First-principles data

According to DFT (PBE), Fe$_{2}$PtNi in No. 123 (4/4 superlattice) has a V/N of 12.7 Å³ per atom.